compound, system, functional, wavenumber of the lowest-lying optical phonon at the Brillouin zone centre (negative if imaginary) [cm^-1]
B1 sodium bromide, ε_biax = +3% in the (001) plane, PW91, 95.62